First-principles data

## slab model of the antipolar orthorhombic Pbca HfO2 (010) surface (free-standing, 6 cation layers), both surfaces with 2 × (2 F in place of one O) per 50 Å² cell each, indexed to a 10.0 Å × 5.2 Å × 5.0 Å cell
r²SCAN+rVV10 results
remark: not checked against measurements
eff. coordination no., cation layer 1 from the surface, avg. of both faces: 6.1
eff. coordination no., cation layer 2 from the surface, avg. of both faces: 6.9
eff. coordination no., cation layer 3 from the surface, avg. of both faces: 6.9